First-principles data

According to PBEsol, h-BN-type ZnO [P63/mmc, hexagonal] has a highest zone-centre vibration of the computed cell of 531.7 cm⁻¹.